LDA run on Ni3 Pb1 S4 [Pmmm] finished: formation enthalpy = -0.37 eV atom⁻¹
PBE run on In2 O4 Pb1 [Cc] finished: formation enthalpy = -1.31 eV atom⁻¹